First-principles data

We ran r2SCAN+rVV10 on Bi4GeSe7 in P-3m1 and found that its elongation of the crystal's equilibrium form is 1, its equilibrium crystal shape (ECS) flatness is 2.72, its percentage of total facet area from the dominant form in the equilibrium morphology is 51 %, its Wulff-shape surface energy Σγ_hkl A$_{hkl}$/ΣA_hkl is 0.28 J m-2, its 5 nm particle formation energy is -0.312 eV per atom and its sphericity of the Wulff shape is 0.769.

We ran r2SCAN+rVV10 on orthorhombic Al$_3$Pd$_2$Ba in Cmcm and found that its elongation of the crystal's equilibrium form is 1.1, its equilibrium crystal shape (ECS) flatness is 1.03, its percentage of total facet area from the dominant form in the equilibrium morphology is 28 %, its Wulff-shape surface energy Σγ_hkl A$_{hkl}$/ΣA_hkl is 1.286 J m-2, its 5 nm particle formation energy is -0.531 eV per atom and its sphericity of the Wulff shape is 0.95.

When orthorhombic GaCo$_6$Fe$_5$ in Immm is calculated with r2SCAN meta-GGA, the elongation of the crystal's equilibrium form is 1.021, the equilibrium crystal shape (ECS) flatness is 1.03, the Wulff-shape surface energy Σγ_hkl A$_{hkl}$/ΣA_hkl is 2.63 J m-2, the 5 nm particle formation energy is 0.001 eV per atom and the sphericity of the Wulff shape is 0.96.

When rock-salt SnTe in Fm-3m is calculated with r2SCAN+rVV10, the elongation of the crystal's equilibrium form is 1, the equilibrium crystal shape (ECS) flatness is 1, the Wulff-shape surface energy Σγ_hkl A$_{hkl}$/ΣA_hkl is 0.378 J m-2, the 5 nm particle formation energy is -0.191 eV per atom and the sphericity of the Wulff shape is 0.97.